Computed values

SiSn (Sn content 9.375%)/Si heterostructure on Si(001) by HSE06 + SOC -> conduction band offset (Si relative to Si0.90625Sn0.09375) 0.0290 eV, valence band offset (Si0.90625Sn0.09375 relative to Si) 0.401 eV, computed bandgap of Si0.90625Sn0.09375 0.693 eV, computed bandgap of Si 1.12 eV
InAlAs (In content 68.75%)/InGaAs (In content 43.75%) heterostructure on InP(001) by HSE06 + SOC -> conduction band offset (In0.4375Ga0.5625As relative to In0.6875Al0.3125As) -0.254 eV, valence band offset (In0.6875Al0.3125As relative to In0.4375Ga0.5625As) -0.122 eV, computed bandgap of In0.6875Al0.3125As 1.00 eV, computed bandgap of In0.4375Ga0.5625As 0.627 eV
In0.0625Al0.9375As0.25Sb0.75/GaSb heterostructure on GaSb(110) by HSE06 + SOC -> conduction band offset (GaSb relative to In0.0625Al0.9375As0.25Sb0.75) -0.361 eV, valence band offset (In0.0625Al0.9375As0.25Sb0.75 relative to GaSb) -0.531 eV, computed bandgap of In0.0625Al0.9375As0.25Sb0.75 1.49 eV, computed bandgap of GaSb 0.593 eV
In0.9375Al0.0625As0.875Sb0.125/In0.5Al0.5As0.25Sb0.75 on GaSb(001) by HSE06 + SOC -> conduction band offset (In0.5Al0.5As0.25Sb0.75 relative to In0.9375Al0.0625As0.875Sb0.125) 0.990 eV, valence band offset (In0.9375Al0.0625As0.875Sb0.125 relative to In0.5Al0.5As0.25Sb0.75) -0.257 eV, computed bandgap of In0.9375Al0.0625As0.875Sb0.125 0.250 eV, computed bandgap of In0.5Al0.5As0.25Sb0.75 0.983 eV